At the level of a collision-limit estimate on CCSD(T)//PBE0-D3(BJ), the gas-phase reaction Mo(EtCp)(CO)2(NO) → Mo(CO)2(NO) + EtCp (remark: not checked against measurements; a large T1 diagnostic; the program warned about an electronic state) shows a log₁₀ of the upper-bound high-pressure-limit rate coefficient in s⁻¹ at 200 °C of -35.9, a log₁₀ of the upper-bound high-pressure-limit rate coefficient in s⁻¹ at 300 °C of -25.9 and a log₁₀ of the upper-bound high-pressure-limit rate coefficient in s⁻¹ at 400 °C of -18.9.

According to a collision-limit estimate on ωB97M(2)//PBE0-D3(BJ), the gas-phase reaction [YMe3]2 → 2 YMe3 (remark: not checked against measurements) has a log₁₀ of the upper-bound high-pressure-limit rate coefficient in s⁻¹ at 200 °C of -5.2, a log₁₀ of the upper-bound high-pressure-limit rate coefficient in s⁻¹ at 300 °C of -0.8 and a log₁₀ of the upper-bound high-pressure-limit rate coefficient in s⁻¹ at 400 °C of 2.2.